crystal; symmetry; system; functional; density of electronic states g(E) within roughly 0.4 eV on either side of the Fermi level [states/eV per atom]
cubic ZnRhSb; #216; -; r2SCAN meta-GGA; 0.518
cubic Rh₂CoSe₄; #227; -; HSE03; 0.551
tetragonal Zn₆BaSi₂; #123; Cd replacing Zn (Cd_{Zn}) (12-fold site), 1/24 substitution; HSE06 hybrid DFT; 0.231
tetragonal Al₂Ru₃Mo; #123; -; DFT (PBEsol); 0.633